Calculated properties

- tetragonal LiMnO2 (I41/amd): r²SCAN+U E(lowest non-FM order) − E(FM) -57 meV per magnetic atom